At the r2SCAN level, C3 Mn2 Ti4 Zn3 (C2/c, no. 15) shows a principal component of the electric field gradient at the manganese site of 0.69 ×10²¹ V/m², a Mn-site field-gradient asymmetry parameter of 0.21, a Mn NQCC (absolute value) of 5.54 MHz and a maximum manganese nuclear quadrupole resonance (NQR) frequency of 1.65 MHz.
At the r2SCAN level, Al5 Fe6 Ti1 (C2/m, no. 12) shows a principal component of the electric field gradient at the titanium site of 1.28 ×10²¹ V/m², a Ti-site field-gradient asymmetry parameter of 0.51, a Ti NQCC (absolute value) of 7.64 MHz and a maximum titanium nuclear quadrupole resonance (NQR) frequency of 1.59 MHz.
According to r2SCAN, Cu1 Sc1 Zr1 (I4mm, no. 107) has a principal component of the electric field gradient at the scandium site of -0.90 ×10²¹ V/m², a Sc-site field-gradient asymmetry parameter of 0.00, a Sc NQCC (absolute value) of 4.81 MHz, a maximum scandium nuclear quadrupole resonance (NQR) frequency of 1.03 MHz, a principal component of the electric field gradient at the zirconium site of -0.61 ×10²¹ V/m² and a Zr-site field-gradient asymmetry parameter of 0.00.
At the r2SCAN level, O16 Rh3 Ru1 Sr8 (I-4, no. 82) shows a principal component of the electric field gradient at the ruthenium site of 0.82 ×10²¹ V/m², a Ru-site field-gradient asymmetry parameter of 0.00, a Ru NQCC (absolute value) of 9.07 MHz and a maximum ruthenium nuclear quadrupole resonance (NQR) frequency of 2.72 MHz.